Calculated properties

PET-MAD-S 1.6 (machine-learned potential) run on Nb2PdTe4 (C2/m) finished: min. optical phonon freq. at Γ (imag. as negative) = 44.50 cm^-1
MACE-MPA-0 (machine-learned potential) run on AgAlPbTe4 (I-4) finished: min. optical phonon freq. at Γ (imag. as negative) = 27.58 cm^-1